First-principles data

Calculations on the reaction Ga* + 3 HCl(g) + 2 NMe3(g) → Ga vacancy holding 3 H + GaCl3(NMe3)2(g) at a top Ga atom (originally bonded to 3 O) on bare β-Ga2O3(010) (1.37 nm² cell) with r²SCAN+rVV10 (remark: not checked against measurements; the surface is metastable, as it has a lower form) yield an overall energy of reaction per atom etched of -6.38 eV.
With r²SCAN on r²SCAN+rVV10 geometries, we obtain for HfS2 (P-3m1) with 1.04% of the S sites occupied by Cl (3.1×10²⁰ cm⁻³) (layered bulk crystal, periodically repeated neutral dopants, lattice parameters fixed at the undoped r2SCAN+rVV10 values) (remark: not checked against measurements) a spin–orbit coupling (SOC) contribution to the Fermi level position above the conduction band bottom for rigid-band filling of the pure host to the same electron density of 0.000 eV.